First-principles data

| Compound | Symmetry | System | Method | Remark | Result |
|---|---|---|---|---|---|
| VAl5 (10-10) | P6322 | film thickness 12.6 Å | r²SCAN | doubtful | γ_surf 1.64 J/m^2 |
| Mg6AuGa | I4/mmm | (100) surface, 12.3 Å film | OFR2 | - | electronic density of states near the Fermi level (within about 0.2 eV) 0.368 states/eV per atom |
| TiIr | Cmcm | (010) surface, 12.2 Å film | WC | - | vacuum work function 4.36 eV |
| Mg5La2Sc | I4/mmm | - | MACE-MPA-0 (machine-learned potential) | - | G_Hill 17.99 GPa; VRH Young's modulus 46.17 GPa; elastic stiffness c11 69.11 GPa; elastic stiffness c12 2.26 GPa; elastic stiffness c13 33.25 GPa; elastic stiffness c33 45.75 GPa |
| Cu3Sn | I4/mmm | Au on the Cu site (Au_Cu) (site 2 of 2), 1 in every 24 substituted | MACE-MPA-0 (machine-learned potential) | - | substitutional energy 0.01 eV |
| LuScTl2Se4 | P2/m | - | PBEsol | - | orientationally averaged effective hole mass (harmonic average) 0.213 m0 |
| Hf2TiRu6Fe3C3 | C2/m | - | PBEsol | - | electronic density of states near the Fermi level (within about 0.4 eV) 0.498 states/eV per atom; enthalpy of mixing ΔH_mix from the P4/mmm end members HfRu2FeC and TiRu2FeC 2.795 meV per atom |
| 6H-BaFeO3 | - | Y on the Ba site (Y_Ba) (site 2 of 2), 1 in every 6 substituted | r2SCAN+rVV10 | - | electronic density of states near the Fermi level (within about 0.4 eV) 0.203 states/eV per atom; spin polarization near E_F -75.36 %; total spin magnetic moment of the cell 21 μB; maximum site-projected spin moment 3.808 μB |
| K2PdZnCdCl8 | Cm | - | HSE06 | - | calculated energy gap 3.18 eV |
| Mo2Se3Te | P2/m | 2D sheet, 1 ML | HSE06+D3 | doubtful | electron affinity 3.89 eV |
| IrPtGe2 | P21/m | - | PET-MAD-S 1.6 (machine-learned potential) | without LO-TO splitting | highest optical phonon frequency at Γ 252 cm^-1 |
| Ba3Au2Zn2P4 | P-3m1 | Ag on the Zn site (Ag_Zn), 1 in every 8 substituted | PBEsol | - | electronic density of states near the Fermi level (within about 0.4 eV) 0.123 states/eV per atom |
| IrAlO4 | Cmmm | - | r²SCAN | - | unit cell dimension a 6.223 Å; lattice parameter b 6.293 Å; length of lattice vector c 3.011 Å; ρ_calc 7.976 g/cm³; average nearest-neighbour interatomic distance 1.910 Å; minimum atomic pair distance r_min 1.901 Å |
| MgHf5Ir6 | C2/m | Pt on the Ir site (Pt_Ir) (next to 6 Hf, 4 Ir and 2 Mg), 1 in every 12 substituted | LDA | - | electronic density of states near the Fermi level (within about 0.4 eV) 0.625 states/eV per atom |
| GaAl7P8 | P-42m | Si on the Al site (Si_Al) (site 2 of 4), 1 in every 14 substituted | mTASK | doubtful | total spin magnetic moment of the cell 0.476 μB; maximum site-projected spin moment 0.063 μB |
| Mg2CrMn3S8 | R-3m | - | PBEsol | - | electronic density of states near the Fermi level (within about 0.4 eV) 0.598 states/eV per atom; spin polarization near E_F -67.63 %; maximum site-projected spin moment 2.611 μB |
| InAl3As2Sb2 | R3m | - | r²SCAN | - | conduction-band effective mass 0.11 m0 |
| Cs4Cl3Br | Pm-3m | S substituting for Br, 1 in 4 | RS-DDH | doubtful | calculated largest eigenvalue gap in the neighborhood of the Fermi level 4.053 eV; calculated ε(lowest unoccupied) − ε(highest occupied) 4.053 eV |
| TiCo3 | P63/mmc | (10-10) surface, 10.9 Å film | r2SCAN+rVV10 | doubtful | magnetization M 0.81 Bohr magnetons per atom |
| Cd5SSe3Te (11-20) | R3m | film thickness 8.6 Å | PBEsol+D3 | - | electron affinity 4.07 eV |
| Fe4CoAl2 (0001) | R-3m | film thickness 5.8 Å | r²SCAN | doubtful: it includes the strain energy of another functional's geometry | γ_surf 2.89 J/m^2 |
| Zr2WMo3 | R-3m | neutral Zr monovacancy (V_Zr), 24-atom supercell, referenced to the pure elements | PBEsol | - | ΔE_f 5.87 eV |
| TaNi3 | - | thin (0001)-oriented layer, ~13 Å thick, outermost Ni replaced by Co | HSE12 | doubtful: the result may owe much to the strain of another method's geometry | electronic density of states near the Fermi level (within about 0.2 eV) 0.228 states/eV per atom; spin polarization near E_F 6.43 % |
| ZrPtSSe3 | Cm | 2D sheet, 2L | sX-LDA | doubtful | electron affinity 5.13 eV |